DFT results

monoclinic HfO2, strontium-on-hafnium substitution paired with a copper interstitial defect, charge 0, spin 1/2, about C1 symmetry, nucleus: O with 1 Cu at 1.93 Å and 3 Hf at 2.12 to 2.21 Å, 1.93 Å from the atom with the most spin by r2SCAN on HSE06 geometries (remark: in a test radical the isotropic part was over 25% off the all-electron value) => isotropic ¹⁷O hyperfine coupling a -44.3 MHz, axial ¹⁷O hyperfine coupling b (A∥ = a + 2b) -18.4 MHz